Computed values

Ga-Zn-O in the amorphous phase (Ga:Zn at. ratio 2:1), Zn atom (neighbours O at 1.91, 2.00 and 2.02 Å; nearest metal Ga at 2.70 Å; 3.17 Å from the defect) at an O vacancy holding one H (charge 0; as H on metal; the missing O was bonded to 2 Ga and 1 Zn; nearest metals Ga at 1.8 Å, Zn at 2.0 Å, Ga at 2.4 Å, Ga at 2.6 Å and Zn at 3.2 Å) | LAK on r2SCAN geometries (remark: not checked against measurements; a learned potential made the glass; it may ionize in a larger cell; the isotropic part lacks core polarization; this form is never the stable one in HSE06) | Fermi contact term a_iso for ⁶⁷Zn 145 MHz | zinc-67 principal hyperfine parameter A of smallest magnitude 133 MHz | ⁶⁷Zn hyperfine principal value (intermediate in magnitude) 137 MHz | largest-magnitude ⁶⁷Zn A-tensor principal component 163 MHz
amorphous In-Ga-Zn oxide (In:Ga:Zn = 1:2:1), Zn atom (neighbours O at 1.87, 1.93 and 1.93 Å; nearest metal Ga at 3.13 Å; 2.02 Å from the defect) at an O vacancy with two H 2.4 and 2.7 Å away (charge +1; as H2; the missing O was bonded to 1 In, 1 Ga and 1 Zn; the metals nearest to the vacant site are Ga at 2.0 Å, Zn at 2.0 Å, In at 2.9 Å, Ga at 3.1 Å and Ga at 3.2 Å) | HSE06 on r2SCAN geometries (remark: not checked against measurements; a learned potential made the glass; the isotropic part lacks core polarization; this form is never the stable one in HSE06) | Fermi contact term a_iso for ⁶⁷Zn 80.1 MHz | zinc-67 principal hyperfine parameter A of smallest magnitude 73.2 MHz | ⁶⁷Zn hyperfine principal value (intermediate in magnitude) 75.3 MHz | largest-magnitude ⁶⁷Zn A-tensor principal component 91.6 MHz
reduced-density amorphous InGaZnO4 (ρ = 5.24 g cm⁻³), Zn atom (neighbours O at 1.86 and 2.00 Å; H at 1.64 Å; nearest metal Ga at 2.74 Å; 1.59 Å from the defect) at an O vacancy holding one H (charge 0; as H on metal; the missing O was bonded to 2 Ga and 1 Zn; nearest metals Zn at 1.6 Å, Ga at 1.9 Å, Ga at 2.7 Å, Zn at 2.8 Å and Zn at 3.6 Å) | LAK on r2SCAN geometries (remark: not checked against measurements; a learned potential made the glass; the isotropic part lacks core polarization; this form is never the stable one in HSE06) | Fermi contact term a_iso for ⁶⁷Zn -4.8 MHz | zinc-67 principal hyperfine parameter A of smallest magnitude -12.6 MHz | ⁶⁷Zn hyperfine principal value (intermediate in magnitude) 13.7 MHz | largest-magnitude ⁶⁷Zn A-tensor principal component -15.6 MHz
amorphous In-Ga-Zn-O (In:Ga:Zn = 1:1:4), Zn atom (neighbours O at 1.88, 1.92, 1.97 and 2.10 Å; nearest metal Zn at 2.70 Å; 6.42 Å from the defect) at an O vacancy holding one H (charge 0; as H on metal; the missing O was bonded to 1 In and 2 Zn; nearest metals Zn at 1.6 Å, In at 2.1 Å, In at 2.5 Å, Ga at 3.0 Å and Zn at 3.0 Å) | r2SCAN (remark: not checked against measurements; a learned potential made the glass; the isotropic part lacks core polarization; this form is never the stable one in HSE06) | Fermi contact term a_iso for ⁶⁷Zn 6.7 MHz | zinc-67 principal hyperfine parameter A of smallest magnitude 5.9 MHz | ⁶⁷Zn hyperfine principal value (intermediate in magnitude) 6.3 MHz | largest-magnitude ⁶⁷Zn A-tensor principal component 8.0 MHz